rock-salt ZnO (space group Fm-3m) was studied in DFT (PBE), where its mean clamped-ion dielectric constant equals 5.534, its long-wavelength refractive index n∞ averaged over polarisation directions equals 2.353 and its birefringence (ne − no) equals 0.000. In experiments on ZnO (hexagonal, P63mc), the refractive index is 2.02 (anisotropic) and the size of the birefringence is 0.016 (at 589 nm). In experiments on ZnO (wurtzite, P63mc), the electronic permittivity is 3.75.
Within DFT (PBEsol), B₂Te₅ (space group I4/m) (remark: doubtful) is found to have a mean clamped-ion dielectric constant of 18.22 and a long-wavelength refractive index n∞ averaged over polarisation directions of 4.269.
the indium aluminum nitride InAlN₂ (space group P3m1) was studied in DFT (PBE) (remark: doubtful), where its mean clamped-ion dielectric constant equals 6.304 and its long-wavelength refractive index n∞ averaged over polarisation directions equals 2.511.
Within DFT (PBE), lithium bismuthide (space group P6₃/mmc) (remark: doubtful) is found to have a mean clamped-ion dielectric constant of 10.22 and a long-wavelength refractive index n∞ averaged over polarisation directions of 3.198.
Na₆S₅O (space group P31m) (biaxially strained by -0.5% in the (0001) plane) was studied in DFT (PBE), where its mean clamped-ion dielectric constant equals 3.641 and its long-wavelength refractive index n∞ averaged over polarisation directions equals 1.908.
the potassium lanthanum tin oxide KLaSn₂O₆ (space group P4/mmm) was studied in DFT (PBE), where its mean clamped-ion dielectric constant equals 4.745 and its long-wavelength refractive index n∞ averaged over polarisation directions equals 2.178.
the magnesium cadmium selenide MgCdSe₂ (space group P3m1) (using the MgCdS₂ cell parameters) was studied in DFT (PBEsol), where its mean clamped-ion dielectric constant equals 5.871 and its long-wavelength refractive index n∞ averaged over polarisation directions equals 2.423.
Within DFT (PBE), Tl3AsSe2S (space group Cm) (remark: doubtful) is found to have a mean clamped-ion dielectric constant of 9.592 and a long-wavelength refractive index n∞ averaged over polarisation directions of 3.097.